the gas-phase dissociative ionization e⁻ + HfEtCl2 → HfCl2 + C2H5⁺ + 2 e⁻; r2SCAN-D4//ωB97X-D3(BJ) (remark: not checked against measurements); thermochemical threshold energy at 0 K: 11.23 eV
reaction CH3N* → CH2N* + H* on Si-terminated ZrSi2(021) (axes c < a < b); harmonic transition-state theory on RPBE//rev-vdW-DF2; log10 of the forward rate constant in s⁻¹ (200 °C): 3.4; log10 of the forward rate constant in s⁻¹ (300 °C): 5.0; log10 of the forward rate constant in s⁻¹ (400 °C): 6.1; log10 of the backward rate constant in s⁻¹ (300 °C, per site at unit coverages): 7.5
melt-quenched amorphous InGaZnO$_{4}$ (quench rate 3 K/ps), O atom (bonded to 2 Ga and 1 Zn at 1.82 to 1.99 Å), pristine, quenched model 5; r2SCAN with semicore states (remark: such values missed their lab check; a learned potential made the glass); quadrupole coupling C_Q of ¹⁷O: 4.27 MHz
rutile TiO$_{2}$ with 2 Y_Ti and 1 V_O per 8-f.u. cell, configuration: lowest energy found, film: (110) pseudomorphic on RuO$_{2}$, space group: Cm, axes: ideal rutile with a ≤ b, single domain, 0 K, fixed strain; r2SCAN+rVV10 with PBEsol's Born charges and ε∞ (remark: this method missed its lab check; the rutile cell is partly reconstructed; for one orientation of the dopants; the cell is polar, so this may be a frozen ferroelectric's response; undoped rutile TiO2 comes out much too soft); lowest principal static permittivity: 13.3; middle principal static permittivity: 40.2; highest principal static permittivity: 48.6